Pb2NH [P-3m1, #164]; RPA@r²SCAN; ΔE_f: 0.6 eV per atom
TiMo3CN3 [P3m1]; SevenNet-l3i5 (machine-learned potential); ΔE_f: -0.6 eV per atom
Hf2SeS [Imma]; AM05; ΔE_f: -1.2 eV per atom
ordered Ca2NCl0.5I0.5 [P-6m2, #187]; DFT (LDA) (remark: doubtful: it includes the strain energy of another functional's geometry); ΔE_f: -1.7 eV per atom
ZrRuCoGa [F-43m]; r²SCAN-L; ΔE_f: -0.5 eV per atom
In4Co [I4/mmm, #139]; DFT-HSE06; ΔE_f: 0.2 eV per atom
CaSiAs2 [I-42d, #122]; PET-MAD-S 1.6+D3(BJ) (machine-learned potential); ΔE_f: -0.7 eV per atom
Ti2GaB3 [Imm2, #44]; AM05 (remark: doubtful: it includes the strain energy of another functional's geometry); ΔE_f: -0.6 eV per atom